First-principles data

Sr6PtSb2 (strontium platinum antimonide) in P-62m; r2SCAN+rVV10; density of states at the Fermi level: 0.36 per eV per atom
AsCMn3 in Cmcm; r2SCAN; density of states at the Fermi level: 0.36 per eV per atom
Ag8Au2Sn intermetallic in C2/m; r2SCAN; density of states at the Fermi level: 0.27 per eV per atom
Sr2Au4ZnGe3 (strontium gold zinc germanide) in P-4m2; r2SCAN; density of states at the Fermi level: 0.42 per eV per atom